* Ta2MnAl3 in R-3m: r²SCAN mean atomic volume 15.2 Å³ per atom
* molysite (iron trichloride) in R-3, No. 148: r2SCAN+U+rVV10 elastic constant C11 59.2 GPa, elastic constant C12 18.9 GPa, elastic constant C13 4.6 GPa, elastic constant C33 26.9 GPa, elastic constant C44 5.8 GPa, elastic constant C14 0.0 GPa
* Zr2V2C3 in C2/m: r²SCAN avg. Im ε_inter for λ from 800 to 2500 nm 32
* Nb2Pd9Pt in P4/mmm: r²SCAN average partial charge on niobium by Bader partitioning 1.53 e, average partial charge on palladium by Bader partitioning -0.30 e, average partial charge on platinum by Bader partitioning -0.37 e
* Ga4Sb3As in I-42m: r2SCAN+rVV10 formation energy -0.25 eV/atom
* Cs2LiYF6 in Fm-3m: r2SCAN shifted to the HSE06 gap long-wavelength limit of the optical refractive index n∞ 1.53, high-frequency dielectric constant 2.34, refractive index n (λ = 589 nm) 1.54, constringence 87, direct absorption onset at α = 1 μm⁻¹ 9.66 eV, computed absorption onset relative to the band gap 0.01 eV
* CuInZrSe3 in P21/m, No. 11: r2SCAN shifted to the HSE06 gap real part of the refractive index at 589 nm with the electric field 4° off the a axis 3.58, refractive index for 589 nm light polarised parallel to the b-axis 3.91, refractive index n for 589 nm light polarised almost normal to the a–b plane 4.07
* ordered Sr0.625Ca0.375 in P4/mmm, No. 123: r²SCAN elastic constant C11 22.2 GPa, elastic constant C12 5.6 GPa, elastic constant C13 12.3 GPa, elastic constant C33 17.2 GPa, elastic constant C44 10.7 GPa, elastic constant C66 3.3 GPa
* CsEu(CO3)2 in C2/c, No. 15: r²SCAN computed band gap 0.25 eV
* C26H38N6Ni in C2/m: r²SCAN r²SCAN bandgap excluding SOC 3.68 eV
* NaTl2Rh3F12 in R-3m, No. 166: r2SCAN shifted to the HSE06 gap direct absorption onset at α = 1 μm⁻¹ 3.36 eV, computed absorption onset relative to the band gap 0.13 eV, direct absorption onset at α = 10 μm⁻¹ 4.01 eV, absorption coefficient at 589 nm from direct transitions 0.00 per μm, ideal solar cell efficiency for a 0.5 μm thick absorber with direct absorption only 1.7 %
* ordered ZnW0.5Mo0.5N2 in P-6m2, No. 187: r²SCAN shear modulus 123 GPa, E-modulus 323 GPa, Poisson ratio 0.31, volumetric mass density 9.88 g/cm3, bulk modulus 281 GPa, Ranganathan–Ostoja-Starzewski anisotropy index 1.5
* K2NaYCl6 in P21/c, No. 14: HSE06 computed minimum direct band gap 6.86 eV, computed energy gap including spin-orbit interaction 6.84 eV
* C7H10I2N2OSe in P-1, No. 2: r2SCAN+rVV10 number of 2p electrons per carbon atom in filled states 2.6, occupied C 2p band center relative to the valence band maximum -5.26 eV, number of 1s electrons per hydrogen atom in filled states 0.7, occupied H 1s band center relative to the valence band maximum -5.59 eV, number of 2p electrons per oxygen atom in filled states 4.6, occupied O 2p band center relative to the valence band maximum -3.72 eV
* iron orthotantalate in Cmm2, No. 35: r2SCAN+U effective hole mass parallel to a 0.57 m_0, mh* along c 7.0 m_0, hole effective mass along the b axis 13 m_0
* RuCu2Zn5 in I4/mmm, No. 139: r²SCAN real part of the dielectric function at 633 nm -1.2, imaginary part of the dielectric constant at a wavelength of 633 nm 19